Crystal, Symmetry, Case, Functional, Remark, Result
inward diffusion of O at the W(100) surface, -, "1.2 O atoms/nm², from its most stable site on the surface to that up to 2.15 Å deep", r²SCAN+rVV10 + harmonic transition-state theory on rescaled rev-vdW-DF2 geometries and vibrations, the same calculation in rev-vdW-DF2 missed its lab check, log₁₀[k(200 °C)/s⁻¹] -41.1; log₁₀[k(300 °C)/s⁻¹] -31.8; log₁₀[k(400 °C)/s⁻¹] -25.2
atomic titanium adsorbed on suspended monolayer 2H-WSe2 subjected to 4% equibiaxial tension, -, -, dielectric-dependent range-separated hybrid r²SCAN, "a shallow level, mostly set by the cell's size; depends on the cell's size; the same atoms are lower as another defect; such values missed their lab check", (+/0) donor level above the valence band 1.26 eV; (+/0) donor level below the conduction band 0.70 eV; position of the +1/0 defect transition level relative to E_vac -4.59 eV
tungstenite (S2W), P63/mmc, "C_S center, μ_tot(q = 0) = 0 μB, μ_tot(q = -1) = 1 μB", DFT (r2SCAN), this method missed its lab check, (0/−) acceptor level above the valence band 0.35 eV; (0/−) acceptor level below the conduction band 0.74 eV
H(ads) on tetragonal WSi2(112) with Si termination and 16.9 F(ads) per nm² already present, -, surface cell area 1.24 nm², rev-vdW-DF2, the surface itself rearranges; the layer rearranges into a lower form than its reference; the layer has a lower arrangement that the search missed; may include a further rebuilding of the surface, "adsorbate net charge from Bader charge analysis -0.29 e; work function change upon adsorption, ΔΦ -0.11 eV; largest harmonic frequency of the adsorbed species 1886 cm⁻¹"
reaction Al(N(CH3)2)2* + CuI* → Al(N(CH3)2)2I* + Cu* on Al/Cu-terminated η2-CuAl(001) (axes b < c < a), -, -, optB88-vdW//rev-vdW-DF2, this method puts whole depositions too far uphill, ΔE of reaction with adsorbates at infinite separation 0.21 eV
sapphire (Al2O3), -, "Ir_Al center, charge +1, spin 1/2, about C3 symmetry, nucleus: Al with 6 O at 1.81 to 2.07 Å, 2.72 Å from the atom with the most spin", PBEsol on HSE06 geometries, -, ²⁷Al quadrupolar coupling constant 7.25 MHz; atomic spin population (Voronoi partitioning) 0.004 electrons
"bare tetragonal SrTiO3(001), TiO2-ended", -, "ordered monolayer of the phosphonic acid C10H6F17O3P (R-PO(OH)2 → RPO3H* + H*, R = 1H,1H,2H,2H-perfluorodecyl, H* on a surface anion), 3.3 molecules per square nanometre, with 1 in the computational cell", r²SCAN+rVV10 on rev-vdW-DF2 geometries, this kind of calculation missed its lab check; such changes were mostly too negative, "change in work function after coating, taken as the vacuum-level step with band bending neglected 1.06 eV"
polar orthorhombic HfO2, Pca21, "Y_Hf–V_O pair, charge +2, spin 1/2, on the O site with 3 Hf at a mean 2.10 Å, about C1 symmetry, nucleus: O with 2 Hf at 2.11 to 2.13 Å, 1 O at 2.30 Å and 1 Y at 2.34 Å, with the most spin", PBEsol on HSE06 geometries, the electron may be partly the host's own, "¹⁷O A_iso -31.8 MHz; axial component of the ¹⁷O hyperfine tensor, (A∥ − A_iso)/2 -68.6 MHz; ¹⁷O quadrupole coupling constant -6.70 MHz; atomic spin population (Voronoi partitioning) 0.449 electrons"
4H-CSi, P63mc, "Al_Si–As_Si pair, 4H polytype, charge 0, on the Si site with 4 C at 1.89 to 1.90 Å and the Si site with 4 C at 1.88 to 1.89 Å, atom: C with 2 Si at 1.87 Å, 1 As at 1.89 Å and 1 Al at 1.99 Å, 1.9 Å from the defect", DFT (r2SCAN), -, ground-state partial charge on carbon from Bader analysis -2.27 e; C Bader charge variation ΔQ with respect to the perfect lattice 0.46 e
β-Ga2O3, C2/m, "Au_Ga center, Ga site in a shell of 6 O, mean radius 2.00 Å, charge states +1 and 0 with net moments of 1 μB and 0 μB respectively", DD-r²SCAN, the host also self-traps holes; such values missed their lab check, emission linewidth at 0 K for hole capture by the 0 charge state 0.51 eV
sublimation 1/2 Zn2(C9H18NO)2(Et)2(s) → ZnC11H23NO(g) (C9H18NO has SMILES CC1(C)CCCC(C)(C)N1[O-]), -, "molecular crystal, P-1 symmetry, 1 formula unit per primitive cell, ordered stand-in for a disordered structure", PBE0-D4//rev-vdW-DF2, the same calculation in rev-vdW-DF2 missed its lab check on differences between like compounds, static sublimation energy without vibrational contributions 122.4 kJ mol⁻¹; ΔH_subl at T = 298 K 119.1 kJ mol⁻¹
"single Ga atom on free-standing monolayer 1H-WSe2 with a V_WSe3 vacancy complex (one W and three neighbouring Se, cut from the upper face)", -, -, HSE06+rVV10 on r²SCAN+rVV10 geometries, "not checked against measurements; a trap on the path costs more to leave; from below, a trap on the path costs more to leave; leaving the opening costs more", "permeation barrier through the sheet from the upper side, relative to the adsorption site where the atom lands 0.35 eV; energy barrier for penetration through the sheet from below, measured from the landing site 0.22 eV"
reaction Al(N(CH3)2)2* + ZrCl4* → Al(N(CH3)2)2Cl* + ZrCl3* on Al-terminated D023-ZrAl3(110), -, -, rev-vdW-DF2, this method puts whole depositions too far uphill, ΔE of reaction with adsorbates at infinite separation 0.39 eV
H2 on Cl-precovered Mo(321) (7.2 Cl/nm²), -, surface cell area 1.11 nm², RPBE//rev-vdW-DF2, the same calculation in rev-vdW-DF2 missed its lab check on clean surfaces; it may split as it lands, change in adsorption energy relative to the clean surface (positive = weaker binding) 0.22 eV
amorphous 1:3:2 indium-gallium-zinc oxide, -, "Ga atom (bonded to 5 O; 3.31 Å from the defect) at interstitial H (charge +1; as a hydroxyl; nearest metals Ga at 2.4 Å, Ga at 2.5 Å, Ga at 2.5 Å, Zn at 2.6 Å and In at 3.1 Å)", DFT (r2SCAN), "not checked against measurements; a learned potential made the glass; without the cell's charged background, about 0.2 eV higher per unit of positive charge; with the core hole its sign may differ", initial-state gallium 1s core-electron binding energy minus its mean value in the film without defects 0.16 eV; defect-induced initial-state shift in the Ga 1s binding energy of the same atom 0.22 eV
CHf, Fm-3m, Au_C center, optB86b-vdW on r²SCAN geometries, not checked against measurements, dissolution energy of Au with bulk Au and diamond as reference states 4.44 eV
clean (-111)-oriented slab of monoclinic ZrO2, -, "reaction Zr(CF3COO)3* + CF3COOH(g) → Zr(CF3COO)4* + H* (on O) at a top Zr atom (originally bonded to 6 O), 1.33 nm² surface cell", RPBE//r²SCAN+rVV10, not checked against measurements; a state may be metastable, reaction energy of the ligand uptake step 0.41 eV
gas-phase ligand-exchange reaction WO2Cl2 + In(CH3)3 → WO2(CH3)Cl + In(CH3)2Cl, -, -, PBE0-D3(BJ)//ωB97X-D3(BJ), "not checked against measurements; DFT didn't confirm the whole path; a lower saddle may exist; part of the path wasn't followed, so the barrier may be higher", H(TS) − ΣH(isolated reactants) at 298 K for the singlet path -11.4 kJ mol⁻¹
"thermal ALD of CoSi2 on Co/Si-terminated CoSi2(110) from CoCl2, then SiH2Cl2", -, "doses: 10 Pa for 2 s then 100 Pa for 10 s, with 5 s purges", a mean-field microkinetic model on RPBE//rev-vdW-DF2 (worse than guessing on published processes), "this model missed its lab check; growth may be false or begin too cold, as the functionals may put it too far downhill; growth from the precursor alone may be false; some by-products' volatility is assumed; saturation is unsure, as dense layers rebuild the surface; self-limited growth, off the film's composition", net Co deposition per ALD cycle at 100 °C 0.62 atoms/nm²; net Si deposition per ALD cycle at 100 °C 0.00 atoms/nm²; net Co deposition per ALD cycle at 200 °C 0.57 atoms/nm²; net Si deposition per ALD cycle at 200 °C 0.16 atoms/nm²
"thermal ALD of CuAl2 on Al-terminated θ-CuAl2(001) from [Cu(Me-amd)]2, then AlCl3, then H2", -, "doses: 10 Pa for 2 s then 100 Pa for 10 s then 100 Pa for 10 s, with 5 s purges, Me-amd: N,N'-dimethylacetamidinate", a mean-field microkinetic model on RPBE//rev-vdW-DF2 (worse than guessing on published processes), "this model missed its lab check; growth from the precursor alone may be false; the precursor already loosens a ligand as it lands; the model has no sink for the precursor's carbon, so any that stays limits growth; saturation is unsure, as dense layers rebuild the surface; no growth of CuAl2, with solid C favoured; that may be false, as this functional puts deposition too far uphill; not yet steady", net Cu deposition per ALD cycle at 100 °C 0.0057 atoms/nm²; net Al deposition per ALD cycle at 200 °C -0.082 atoms/nm²; net Cu deposition per ALD cycle at 200 °C -0.044 atoms/nm²
Ir(111) (clean), -, "band of the skeletal bend at C bonded to Co, Ir and O (mixed with the skeletal bend at Co bonded to six C and three Ir; skeletal bend at Ir bonded to C, Co and 9 Ir; the 2nd highest in wavenumber of 3 such; one mode per cell) at the reacting site after the step CoCp(CO)2 → Co(C5H5)(CO)* + CO*, cell area 1.0 nm²", r²SCAN+rVV10, not checked against measurements; the product may have lower forms, IR intensity per cell with the field normal to the surface 0.0 km/mol
GaN, -, "Be_Ga–Mg_Ga pair, μ_tot(q = 0) = 0 μB, μ_tot(q = -1) = 1 μB", hybrid DFT (HSE06), "one charge is never the lowest (negative U); the spin is unsure; one vibration describes it poorly; from an extrapolated curve; such barriers missed their lab check, and real ones can be far lower", "classical barrier to electron trapping by the defect in charge state 0, from configuration-coordinate curves 0.06 eV; classical hole-capture energy barrier from the crossing of the configuration-coordinate curves, initial charge -1 0.32 eV"
"Ni_Ti in C49-TiSi2(021) (Si termination, site depth 4.2 Å)", -, a<c<b cell choice, rev-vdW-DF2, the real surface would probably be partly covered by its own adatoms, height of the nickel atom over the uppermost atoms of the pristine surface -4.06 Å; Ni displacement from the ideal lattice site 0.57 Å; r(Ni–nearest Si) 2.29 Å; Bader charge on Ni -0.40 e; greatest distance moved by a host atom 0.17 Å
amorphous Ga-Zn oxide (Ga:Zn = 5:1), -, "O atom (bonded to 3 Ga at 1.85 to 1.96 Å), defect-free, quenched sample 4", r²SCAN with semicore states, such values missed their lab check; a learned potential made the glass, C_Q(¹⁷O) 5.13 MHz
MoN, Pnma, Pd_N center, PBEsol on r²SCAN geometries, "not checked against measurements; the perfect host can distort, which makes this less sure", solution energy of Pd relative to bulk Pd and N2 5.90 eV
Mn_2 on single-layer MoSe2, -, "most favorable adsorption geometry found, cluster unreacted with the surface", DFT-PBEsol, the same calculation in r2SCAN+rVV10 missed its lab check; rests on an intact structure that is metastable against reacting with the surface, "Eb = [n E_adatom/slab − E_cluster/slab − (n − 1) E_slab]/n 0.39 eV; binding energy of one atom to the rest of the adsorbed cluster, relative to an isolated adatom (positive if bound) 0.77 eV; Eb/n relative to isolated gas-phase atoms (positive = bound) 1.48 eV"
amorphous In-Ga-Zn oxide (In:Ga:Zn = 10:1:1), -, "O atom (bonded to 3 In; to 4 In without the defect; 2.97 Å from the defect) at interstitial H (charge +1; as a hydroxyl; nearest metals In at 2.6 Å, In at 2.6 Å, Zn at 2.7 Å, In at 2.8 Å and In at 3.3 Å)", LAK on r²SCAN geometries, such values missed their lab check; a learned potential made the glass, C_Q(¹⁷O) 4.55 MHz
TaN, P-62m, "S trapped at a vacancy of Ta, the lowest of the inequivalent Ta sites, S next to 1 Ta and 3 N", DFT (r2SCAN), -, Bader charge on S -0.51 e; Bader atomic volume of sulfur 17.0 Å³
non-crystalline Hf0.5Zr0.5O2 layer over a non-crystalline SiO2 underlayer, -, Zr atom (bonded to 6 O at 2.01 to 2.47 Å; 4.5 Å from the defect's centre; 6.1 Å into the amorphous Hf0.5Zr0.5O2 from the interface) at interstitial H (charge -1; 3.0 Å into the amorphous Hf0.5Zr0.5O2 from the interface) in a stack, PBEsol ΔSCF on HSE06 geometries, atoms' shifts narrowly missed their lab check; one small model of the interface, XPS binding-energy shift of Zr 3d from the same atom's defect-free value -0.11 eV; initial-state Zr 3d binding energy shift relative to the same atom in the defect-free structure -0.13 eV; final-state relaxation contribution to the Zr 3d BE shift vs. the same atom with no defect 0.02 eV
hydroxylated bixbyite Y2O3(111) with 3.1 bridging OH nm⁻², -, "reaction O-H* + O-Y(MeCp)2* → (O)2Y(MeCp)* + MeCpH (later ligand exchange; following O-H* + Y(MeCp)3 → O-Y(MeCp)2* + MeCpH; the grafted Y is bonded to one O and one OH of the surface), 1.94 nm² supercell", r²SCAN+rVV10, the initial surface has a lower form, position of the slab's highest filled level on the vacuum scale prior to the reaction step -4.97 eV; slab LUMO energy relative to vacuum before the reaction step -1.71 eV
Cl impurity at the coincidence-matched Ru(0001)/Ta(110) (bcc) heterointerface, -, "A = 0.76 nm² per solute, coincidence lattice of 6:5 surface meshes, azimuthal rotation 19.5°, Ta strained by 0.2% and -1.8%", DFT-PBEsol, "the same calculation in r2SCAN missed its lab check; an idealized interface, with no sites tried inside the Ta; the conductor would break within itself first", "Δ(2γ_int) per solute atom in the Rice-Wang model, solute on the Ru fracture surface (negative = embrittling) -4.57 eV"
H_i in a-In-Si-Zn-O (In:Si:Zn = 3:1:2), -, 145-atom model no. 2, HSE06 + transition-state theory with r²SCAN prefactors, "a learned potential made the glass; the activation energy is too high, to judge by measurements on In-Ga-Zn oxides", "activation energy of the defect diffusion coefficient, charge +1, 100–400 °C 1.30 eV; log10 of the Arrhenius prefactor of the diffusivity in cm²/s for charge +1 between 100 and 400 °C -1.6"